First-principles data

formula & symmetry & case & theory & d$_{NN}$(Ru–F) at q = +2 [Å] & Δr(Ru) from the lattice site, q = +2 [Å] & d$_{NN}$(Ru–F) at q = +1 [Å] & Δr(Ru) from the lattice site, q = +1 [Å] & d$_{NN}$(Ru–F) at q = 0 [Å] & Δr(Ru) from the lattice site, q = 0 [Å] \\
\hline
α-AlF$_3$ & R$\bar{3}$c & Ru$_{\mathrm{Al}}$ defect & HSE06 hybrid DFT & 1.84 & 0.00 & 1.88 & 0.00 & 1.96 & 0.00 \\